Calculated properties

Crystal	Method	Remark	Thermodynamic energy threshold E<sub>thr</sub> at 0 K [eV]
W⁺ + S + 2e⁻ channel of gas-phase WS electron ionization	r2SCAN-D4//ωB97X-D3(BJ)	not checked against measurements; a ground state's spin is unsure	12.65
the gas-phase ion-pair formation e⁻ + Fe(CO)3(SMe2) → Fe(CO)2(SMe2)⁻ + CO⁺ + e⁻	r2SCAN-D4//ωB97X-D3(BJ)	not checked against measurements; a ground state's spin is unsure	14.53
dissociative electron attachment to gas-phase GeFI<sub>3</sub> yielding F⁻ and GeI<sub>3</sub>	PBE0-D3(BJ)//ωB97X-D3(BJ)	not checked against measurements	1.37
the gas-phase dissociative ionization e⁻ + RhH(PF3)2 → RhH(PF3)⁺ + PF3 + 2 e⁻	B2GP-PLYP-D3(BJ)//ωB97X-D3(BJ)	not checked against measurements	9.74
the gas-phase dissociative electron attachment e⁻ + Sb(SH)2 → Sb(SH)⁻ + SH	B2GP-PLYP-D3(BJ)//ωB97X-D3(BJ)	not checked against measurements	1.05
gas-phase reaction e + YH<sub>2</sub>(OH) → YH(OH) + H⁺ + 2e	ωB97M-V//ωB97X-D3(BJ)	not checked against measurements	16.55
PtF<sub>2</sub>⁺ + O + 2e⁻ channel in electron ionization of gaseous PtOF<sub>2</sub>	CCSD(T)//ωB97X-D3(BJ)	not checked against measurements	13.97
gas-phase ion-pair formation e⁻ + FeCpH → FeH⁺ + Cp⁻ + e⁻	ωB97M-V//ωB97X-D3(BJ)	not checked against measurements	9.39